First-principles data

Task: estimate the r2SCAN result for antimony-121 Mössbauer spectra of Cs1 K3 O5 Sb2 [Cm].
Answer: mean isomer shift δ with respect to InSb 0.36 mm/s

Task: estimate the r2SCAN result for antimony-121 Mössbauer spectra of barium platinum tin antimonide Ba2Pt4SnSb3 [P-4m2].
Answer: mean isomer shift δ with respect to InSb 0.82 mm/s

Q: What does r²SCAN+rVV10 give for antimony-121 Mössbauer spectra of palladium indium antimonide Pd3InSb8 [R-3]?
A: The mean isomer shift δ with respect to InSb is -1.36 mm/s.

Q: What does r²SCAN+rVV10 give for antimony-121 Mössbauer spectra of calcium antimonide CaSb3 [P-1]?
A: The mean isomer shift δ with respect to InSb is -1.23 mm/s.